DFT results

[PBEsol+SOC] trigonal SnGeSi4 (space group P3m1): calculated band gap = 0.00 eV
[DFT-r2SCAN] ZrPdGe2 (space group P4/nmm): E_f = -0.62 eV/atom
[DFT-PBEsol] monoclinic Zn2Sn2SbP3 (space group C2) (remark: doubtful: the gap is so narrow that the bands may be inverted): direction-averaged hole mass mh (harmonic mean) = 0.078 m0
[r2SCAN+SOC] MoPt2-type VPt2, (010) in-plane biaxial strain of -2.25%, no out-of-plane cell relaxation: density of states N(E) averaged over approximately EF ± 0.2 eV = 0.617 states/eV per atom, ⟨vF⟩ = 5.003 10⁵ m/s, E_strained − E_unstrained = 28.50 meV atom⁻¹, mean biaxial stress (tension positive) = -15.00 GPa